CuNbF6 (Fm-3m) was studied in r2SCAN shifted to the HSE06 gap, where its direct absorption at 589 nm equals 0.59 per μm.
Rb4TlZn3F12 (Im-3m) was studied in r2SCAN shifted to the HSE06 gap, where its direct absorption at 589 nm equals 0.00 per μm and its efficiency of an ideal solar cell 0.5 μm thick by direct absorption equals 14.7 %.
IrRbCs2O6 (#225) was studied in r2SCAN shifted to the HSE06 gap, where its direct absorption at 589 nm equals 14 per μm and its efficiency of an ideal solar cell 0.5 μm thick by direct absorption equals 23.0 %.
Within r2SCAN shifted to the HSE06 gap, RhCeSb (#216) is found to have a direct absorption at 589 nm of 36 per μm and an efficiency of an ideal solar cell 0.5 μm thick by direct absorption of 27.2 %.
Na6PdCl8 (Fm-3m) was studied in r2SCAN shifted to the HSE06 gap, where its direct absorption at 589 nm equals 0.00 per μm and its efficiency of an ideal solar cell 0.5 μm thick by direct absorption equals 4.7 %.
AuCa2P (#225) was studied in r2SCAN shifted to the HSE06 gap+SOC, where its direct absorption at 589 nm equals 61 per μm and its efficiency of an ideal solar cell 0.5 μm thick by direct absorption equals 1.3 %.
Within r2SCAN shifted to the HSE06 gap, SnRuCoNb (#216) is found to have a direct absorption at 589 nm of 33 per μm and an efficiency of an ideal solar cell 0.5 μm thick by direct absorption of 7.6 %.
FeNbLiSi (#216) was studied in r2SCAN shifted to the HSE06 gap, where its direct absorption at 589 nm equals 3.5 per μm and its efficiency of an ideal solar cell 0.5 μm thick by direct absorption equals 11.1 %.
ordered In0.25Al0.75P (#215) was studied in r2SCAN shifted to the HSE06 gap, where its direct absorption at 589 nm equals 0.00 per μm and its efficiency of an ideal solar cell 0.5 μm thick by direct absorption equals 9.2 %.
Within r2SCAN shifted to the HSE06 gap, spinel Cr4InAgS8 is found to have a direct absorption at 589 nm of 2.0 per μm and an efficiency of an ideal solar cell 0.5 μm thick by direct absorption of 21.7 %.
Within r2SCAN shifted to the HSE06 gap, CaNa10Si12 (#217) is found to have a direct absorption at 589 nm of 21 per μm and an efficiency of an ideal solar cell 0.5 μm thick by direct absorption of 27.7 %.
Nb4AlTe4Se4 (#216) was studied in r2SCAN+rVV10 shifted to the HSE06 gap, where its direct absorption at 589 nm equals 19 per μm and its efficiency of an ideal solar cell 0.5 μm thick by direct absorption equals 24.9 %.
PbNiGdLi (#216) was studied in r2SCAN shifted to the HSE06 gap, where its direct absorption at 589 nm equals 55 per μm and its efficiency of an ideal solar cell 0.5 μm thick by direct absorption equals 7.3 %.
BiAgCs2Br6 double perovskite was studied in r2SCAN shifted to the HSE06 gap+SOC, where its direct absorption at 589 nm equals 0.00 per μm and its efficiency of an ideal solar cell 0.5 μm thick by direct absorption equals 9.6 %.
Within r2SCAN shifted to the HSE06 gap, Pu3LiNa4O12 (#229) is found to have a direct absorption at 589 nm of 0.00 per μm and an efficiency of an ideal solar cell 0.5 μm thick by direct absorption of 8.4 %.
Within r2SCAN shifted to the HSE06 gap+SOC, NpBiTl2O6 (#225) is found to have a direct absorption at 589 nm of 8.1 per μm and an efficiency of an ideal solar cell 0.5 μm thick by direct absorption of 23.8 %.